DFT results

| Formula | Symmetry | Case | Functional | Remark | Result |
|---|---|---|---|---|---|
| Cu | #225 | cobalt replacing copper at the 60-degree (1/2)⟨110⟩ dislocation, b = 1/2⟨110⟩, ξ ∥ ⟨110⟩, (111) glide plane, defect repeated periodically every 7.6 Å along the line | r2SCAN on PBEsol geometries | this method missed its lab check; only the best place tried, as it's hardly bound or is repelled | binding energy to the dislocation (positive if they attract) 0.01 eV |
| CdTe | #216 | Mg substituting for Cd at the Cd core of a 30° Shockley partial, Burgers vector 1/6⟨112⟩, line along ⟨110⟩, glide plane (111), core structure: glide set, unreconstructed, one defect per 18.5 Å of line | r2SCAN meta-GGA | this method missed its lab check in Si; only the best place tried, as it's hardly bound or is repelled | binding energy to the dislocation (positive if they attract, charge 0) 0.01 eV |